First-principles data

| formula | system | method | remark | C_Q(¹¹⁵In) [MHz] | ηQ |
|---|---|---|---|---|---|
| InGaZnO4 in the amorphous state | In atom (bonded to 5 O; 3.93 Å from the defect) at interstitial H (charge -1; as a hydroxyl; nearest metals Ga at 2.4 Å, Zn at 2.7 Å, In at 2.7 Å, Ga at 2.9 Å and Ga at 3.0 Å) | r2SCAN | such values missed their lab check, which had only other elements; a learned potential made the glass; metals trap two of the electrons, and in HSE06 such forms are almost never as stable as charge +1; includes a lasting rearrangement of the glass | 108 | 0.77 |